First-principles data

Q: What does r2SCAN meta-GGA give for MgPtIn (F-43m)?
A: The ratio of the second-greatest to the greatest of the three principal plasma energies is 1, the share of sunlight that a flat surface absorbs is 24 %, the transmittance of daylight through a film 10 nm thick is 42 %, the plasmonic quality −ε1/ε2 at 633 nm is 2.26, the reflectance at 633 nm is 83 % and the contrast of the reflectance between polarisations at 633 nm is 0 points.

Task: estimate the a thermal average over PBEsol's bands (fitted to HSE06's, with spin-orbit coupling) result for NaBaHgBi (F-43m) (carriers: holes).
Answer: holes' conductivity mass on HSE06's bands 0.210 mₑ

Task: estimate the r2SCAN meta-GGA result for YTa$_{2}$O$_{5}$N (P2$_{1}$).
Answer: net moment 0.00 μB/atom

Task: estimate the r2SCAN+U result for NiMn$_{2}$GeO$_{6}$ (R3).
Answer: volume 10.0 Å³/atom